Calculated properties

SnPbGeCSi₈ (P1) | hybrid DFT (HSE06) | energy of mixing ΔE_mix (reference states: SnPbGe₂Si₈ and SnPbC₂Si₈, both in space group P1) 22.14 meV per atom